Simulation summary

compound, space group, system, method, band gap of the r2SCAN starting point for G0W0 [eV]
V2SiO4, Fd-3m, start: r²SCAN, DFT (r²SCAN), 1.56